AlEt3 adsorbed on a free monolayer of h-BN, coverage 0.74 per nm², intact by r2SCAN+rVV10 (remark: not checked against measurements; counts from the monomer, though the vapour can be largely dimers) → electronic adsorption energy ΔE_ads, exothermic negative -0.70 eV
HNMe2 adsorbed on α-cristobalite SiO2(101) with 4.9 Si-CH3 per nm², intact molecule, surface coverage 0.61 nm^-2 by ωB97M-V//r2SCAN+rVV10 (remark: not checked against measurements) → electronic adsorption energy ΔE_ads, exothermic negative -0.42 eV
SiMe3(OEt) adsorbed on Ru(0001), with a quarter layer of O in hcp hollows (2×2), coverage 0.99 per nm², intact by vdW-DF2 (remark: not checked against measurements) → electronic adsorption energy ΔE_ads, exothermic negative -0.67 eV
NF3 adsorbed on hydroxylated wurtzite ZnO(10-10), with 3.0 terminal OH, 3.0 bridging OH and 3.0 H2O per nm², coverage 0.75 per nm², intact by HSE06-D3//r2SCAN+rVV10 (remark: not checked against measurements; at best metastable, as a reacted form is lower in r2SCAN+rVV10) → electronic adsorption energy ΔE_ads, exothermic negative -0.15 eV
HCOOH* on CH2CHCH2-precovered Rh(111), 3.0 CH2CHCH2 nm⁻², surface cell area 1.01 nm² by optB88-vdW//rev-vdW-DF2 (remark: the same calculation in rev-vdW-DF2 missed its lab check on clean surfaces) → adsorbate binding energy (negative = attractive) -0.59 eV
iPrOH adsorbed on Si(100)-(2×1), with one H on each dimer atom, intact molecule, surface coverage 0.85 nm^-2 by r2SCAN+rVV10 (remark: not checked against measurements) → electronic adsorption energy ΔE_ads, exothermic negative -0.35 eV
AlH2Cl adsorbed on Al-terminated γ-TiAl(110) by rev-vdW-DF2 (remark: this method missed its lab check; a bond is so stretched that an adsorbate may be little more than its pieces) → adsorbate binding energy (negative = attractive) -2.11 eV, formation energy, ΔE_form, using solid Al, HCl gas and H2 gas as references -2.29 eV
AlMe3 adsorbed on a free monolayer of MoS2, with one top S in 16 missing, intact molecule, surface coverage 0.72 nm^-2 by ωB97M-V//r2SCAN+rVV10 (remark: not checked against measurements; counts from the monomer, though the vapour can be largely dimers) → electronic adsorption energy ΔE_ads, exothermic negative -0.72 eV
SiF4 adsorbed on 4H-SiC(0001), with one H on each top Si atom, coverage 1.02 per nm², intact by r2SCAN+rVV10 (remark: not checked against measurements) → electronic adsorption energy ΔE_ads, exothermic negative -0.18 eV
Si2H6 adsorbate on a Sc/Si-terminated ScSi(010) slab (bulk axes c < a < b) by optB88-vdW//rev-vdW-DF2 (remark: the same calculation in rev-vdW-DF2 missed its lab check) → adsorbate binding energy (negative = attractive) -1.88 eV, formation energy ΔEf with respect to gaseous SiH4 and H2 -1.75 eV
H2 adsorbed on Si-terminated C54-TiSi2(111) by RPBE//rev-vdW-DF2 (remark: the same calculation in rev-vdW-DF2 missed its lab check) → adsorbate binding energy (negative = attractive) 0.01 eV
BrF3 on hydroxylated α-Al2O3(0001) with 15.3 bridging OH per nm², intact molecule, surface coverage 0.73 nm^-2 by HSE06-D3//r2SCAN+rVV10 (remark: not checked against measurements) → electronic adsorption energy ΔE_ads, exothermic negative -1.37 eV
adsorbed atomic oxygen on the pristine β-Ga2O3(010) surface, coverage of 0.73 nm⁻² by RPBE-D3//r2SCAN+rVV10 (remark: not checked against measurements; its spin isn't that in which it was relaxed; the gap nearly closes, so it's sensitive to the cell and method; the surface is metastable, as it has a lower form) → electronic adsorption energy ΔE_ads, exothermic negative -2.83 eV, adsorption energy relative to ½ O2 0.07 eV
benzotriazole adsorbed on amorphous Si2N2O with 1.7 NH2, 3.4 OH and 3.4 NH per nm², intact molecule, surface coverage 0.85 nm^-2 by r2SCAN+rVV10 (remark: not checked against measurements; one small patch, and a learned potential made the glass; the surface is metastable, as it has a lower form) → electronic adsorption energy ΔE_ads, exothermic negative -1.09 eV
SiH4 on clean amorphous HfO2, intact molecule, surface coverage 0.84 nm^-2 by RPBE-D3//r2SCAN+rVV10 (remark: not checked against measurements; one small patch, and a learned potential made the glass; at best metastable, as a reacted form is lower in r2SCAN+rVV10) → electronic adsorption energy ΔE_ads, exothermic negative -0.40 eV
MoO2Cl2/anatase TiO2(101) adsorption system with a bare substrate, intact molecule, surface coverage 0.86 nm^-2 by rev-vdW-DF2//r2SCAN+rVV10 (remark: not checked against measurements; partly dissociated, with a bond stretched by over 18%) → electronic adsorption energy ΔE_ads, exothermic negative -1.33 eV
2,4-pentanedione (enol tautomer) on bare W(110), intact molecule, surface coverage 0.88 nm^-2 by rev-vdW-DF2 (remark: the same calculation in r2SCAN+rVV10 missed its lab check) → electronic adsorption energy ΔE_ads, exothermic negative -2.65 eV
CH3I/CoAl(110) with mixed Al/Co termination by r2SCAN+rVV10//rev-vdW-DF2 (remark: the same calculation in rev-vdW-DF2 missed its lab check; the slab's lower magnetic state isn't used) → adsorbate binding energy (negative = attractive) -1.24 eV, ΔEf (vs. CH4(g), HI(g), H2(g)) -0.51 eV
GaMe adsorbed on bare Cu(111), coverage 1.14 per nm², intact by vdW-DF2 (remark: the same calculation in r2SCAN+rVV10 missed its lab check) → electronic adsorption energy ΔE_ads, exothermic negative -1.51 eV
MoF6* on CH3-precovered Mo(110), 3.6 CH3 nm⁻², surface cell area 1.12 nm² by r2SCAN+rVV10//rev-vdW-DF2 (remark: the same calculation in rev-vdW-DF2 missed its lab check on clean surfaces; it may split as it lands) → adsorbate binding energy (negative = attractive) -3.61 eV, ΔE_ads relative to the clean surface (positive = weaker adsorption) -0.24 eV
I/NiSi(111) (Ni/Si termination, Si precoverage 2.6 nm⁻²), surface cell area 1.16 nm² by rev-vdW-DF2 (remark: this method missed its lab check on clean surfaces) → adsorbate binding energy (negative = attractive) -2.49 eV, ΔE_ads relative to the clean surface (positive = weaker adsorption) 0.31 eV
pyridine adsorbed on bare rutile SnO2(110), intact molecule, surface coverage 0.78 nm^-2 by r2SCAN+rVV10 (remark: depends on the slab's thickness) → electronic adsorption energy ΔE_ads, exothermic negative -2.06 eV
Hf(NMe2)4 adsorbed on β-Si3N4(0001) with 6.0 NH2 and 6.0 NH per nm², intact molecule, surface coverage 0.67 nm^-2 by CCSD(T)-corrected RPA+rSE//r2SCAN+rVV10 (remark: not checked against measurements; the cluster correction is less sure than usual) → electronic adsorption energy ΔE_ads, exothermic negative -0.77 eV
CH4 adsorbed on bare Ge(100), with buckled dimers (p(2×2)), coverage 0.78 per nm², intact by rev-vdW-DF2//r2SCAN+rVV10 (remark: the same calculation in r2SCAN+rVV10 missed its lab check) → electronic adsorption energy ΔE_ads, exothermic negative -0.15 eV
H2S on clean Pd(111), intact molecule, surface coverage 0.95 nm^-2 by RPBE (remark: the same calculation in r2SCAN+rVV10 missed its lab check) → electronic adsorption energy ΔE_ads, exothermic negative -0.40 eV
benzene adsorbed on bare CoSi2(111), ending in a Si-Co-Si trilayer, intact molecule, surface coverage 0.91 nm^-2 by vdW-DF2 (remark: not checked against measurements) → electronic adsorption energy ΔE_ads, exothermic negative 2.35 eV
SiCl3I/RuSi(110) (CsCl-type, Ru/Si-terminated) by optB88-vdW//rev-vdW-DF2 (remark: the same calculation in rev-vdW-DF2 missed its lab check) → adsorbate binding energy (negative = attractive) -0.79 eV, formation energy w.r.t. HCl(g) + SiH4(g) + HI(g) + H2(g) -3.88 eV
adsorbed cyclo-C(CH2CH3)CH2CH2CH2CH on the (111) surface of nickel by RPBE//rev-vdW-DF2 (remark: the same calculation in rev-vdW-DF2 missed its lab check) → adsorbate binding energy (negative = attractive) 0.70 eV, formation energy ΔEf with respect to gaseous CH4 and H2 7.49 eV
CF2 adsorbed on Si0.5Ge0.5(100)-(2×1), with one H on each dimer atom, coverage 0.82 per nm², intact by HSE06-D3//r2SCAN+rVV10 (remark: not checked against measurements; one random arrangement of the alloy; at best metastable, as a reacted form is lower in r2SCAN+rVV10) → electronic adsorption energy ΔE_ads, exothermic negative -0.18 eV
HI on Si-terminated tetragonal MoSi2(112) with 7.3 preadsorbed Si atoms/nm², surface cell area 1.24 nm² by RPBE//rev-vdW-DF2 (remark: the same calculation in rev-vdW-DF2 missed its lab check on clean surfaces; an adsorbed state may be short-lived; the search may have missed a lower arrangement of the layer) → adsorbate binding energy (negative = attractive) 0.08 eV
H2O(ads) on RuAl(100) with Al termination by rev-vdW-DF2 (remark: this method missed its lab check) → adsorbate binding energy (negative = attractive) -0.60 eV
CH2NH adsorbed on Si-terminated IrSi(011) (axes b < a < c) by RPBE//rev-vdW-DF2 (remark: the same calculation in rev-vdW-DF2 missed its lab check) → adsorbate binding energy (negative = attractive) -0.96 eV, ΔEf (vs. CH4(g), NH3(g), H2(g)) 1.49 eV